DFT results

formula; case; functional; remark; result
amorphous form of InGaZnO4; "In atom (bonded to 6 O; 3.74 Å from the defect) at an O vacancy holding one H (charge -1; as H on metal; the missing O was bonded to 3 In and 1 Zn; nearest metals In at 2.1 Å, In at 2.1 Å, In at 2.4 Å, Zn at 2.4 Å and Zn at 3.0 Å)"; HSE06 on r2SCAN geometries; "such values missed their lab check, which had only other elements; a learned potential made the glass; it may ionize in a larger cell; metals trap two of the electrons, and in HSE06 such forms are almost never as stable as charge +1"; quadrupole coupling C_Q of ¹¹⁵In -206 MHz
beta-gallium oxide; Sb_Ga defect, Ga site, CN = 6 (O), d_avg = 2.00 Å, M = 1 μB (q = +1), 0 μB (q = 0); HISS; one charge is never the lowest (negative U); "mass-weighted displacement ΔQ between the charge states (+1/0) 2.52 amu^½ Å; largest displacement of an atom between the charge states (+1/0) 0.25 Å"